* adsorbate-free Co (0001) facet, surface Co atom (bonded to 9 Co, and to N of the adsorbate; 0.2 Å above the adsorbate-free surface's top heavy atom) beside intact adsorbed NH3, at a coverage of 1.19/nm²: r2SCAN ΔSCF on r2SCAN+rVV10 geometries (remark: its calibration, in a metal, may not carry over; about the mean of a spin-split line) Co 2p3/2 core-level binding energy relative to E_F (calibrated against one experimental peak) 778.34 eV
* clean m-HfO2(-111), Co atom (in C11H10Co2O5; bonded to 4 C and Co, and to O of the surface) of the adsorbed product of the step CCTBA → CO* + C11H10Co2O5* (CCTBA dissociates at its Co-C bond), at a coverage of 0.76/nm²: r2SCAN ΔSCF on r2SCAN+rVV10 geometries (remark: its lab check passed, but had no case like this; its calibration, in a metal, may not carry over; the product may have lower forms; less sure for a transition metal in a compound) BE(Co 2p3/2) relative to E_vac of the surface prior to adsorption (single-line experimental calibration) 785.96 eV